* Cs4Mg3F10 (I4/mmm): HSE06 computed E_gap 8.66 eV
* TlTaSe3 (Pnma): HSE06 computed E_gap 0.63 eV